At the vdW-DF2 level, NiCoRu in No. 11 shows a magnetic moment per atom of 0.50 Bohr magnetons per atom.
At the SevenNet-0 (machine-learned potential) level, Tl2InGaSe4 in I-42m (+3% uniaxial strain along [001]) shows a strain-induced change in total energy of 4.282 meV per atom and a uniaxial stress (tension positive) of 1.601 GPa.